{"formula": "CrMn2Si", "sg": "Fm-3m", "xc": "TM", "density of states within about 0.4 eV of the Fermi energy [states/eV per atom]": 0.766}
{"formula": "Pb4Hf3TiO12", "sg": "Pm", "case": "Sb substituting for Pb (site 3 of 3), 1 in 8", "xc": "HSE06", "theoretical width of the largest electronic gap close to EF [eV]": 2.315, "theoretical HOMO-LUMO gap [eV]": 1.577, "net spin magnetic moment per cell [Bohr magnetons]": 1, "highest spin moment of any atom [Bohr magnetons]": 0.744}